Computed values

Formula & Symmetry & System & Theory & Transition level above valence band (-3/-4) [eV] & Transition level below conduction band (-3/-4) [eV] \\
\hline
polar orthorhombic hafnium oxide & Pca21 & Ni_Hf defect & hybrid DFT (HSE06) & 5.69 & 0.39 \\